Calculated properties

compound & symmetry & case & functional & result & measured \\
\hline
Pb$_{2}$ZnSe$_{3}$ & P-3m1, #164 & - & PET-MAD-S 1.6 (machine-learned potential) & average volume per atom 25.6 A^3/atom & - \\
Hf4PtMg & C2/m & - & DFT-PBEsol & calculated band gap E$_{g}$ 0.00 eV & - \\
InGaAs$_{2}$ & P-4m2, #115 & with the lattice vectors of InGaSb$_{2}$ & DFT-PBEsol & nearest-neighbor distance averaged over all atoms 2.708 Å; average nearest-neighbor distance at the 4-coordinate As site 2.738 Å & - \\
SnSe$_{2}$ & Ibam, #72 & ε_[100] = +1%, uniaxial & PBE+D3(BJ) & E$_{strain}$ 0.071 meV per atom; uniaxial stress (+ tensile, − compressive) 0.088 GPa & - \\
L12-ordered Cu$_{3}$Au & - & with the lattice vectors of Co$_{3}$Au & DFT-PBEsol & second-order elastic constant C$_{44}$ 104.7 GPa; Poisson's ratio (Hill) 0.358; longitudinal acoustic velocity (polycrystalline average) 4.936 km s⁻¹; v$_{t}$ (polycrystal) 2.319 km s⁻¹; Debye temperature Θ$_{D}$ from the average sound velocity 338.8 K & unstrained Cu3Au (Pm-3m): C44 = 66.3 GPa (single crystal), Debye temperature = 285 K (calorimetric, ordered) \\
InGaSc$_{2}$N$_{4}$ & P-42m, #111 & - & WC & enthalpy of formation -0.93 eV/atom & - \\
WMoSSe$_{3}$ & Cm, #8 & - & optB88-vdW & harmonic average of the effective mass of holes over crystal directions 0.826 m_e & - \\
Eu$_{3}$VB$_{7}$ & Cmcm, #63 & - & PBE+U & max. atomic spin moment m$_{s}$ 6.650 μ_B & - \\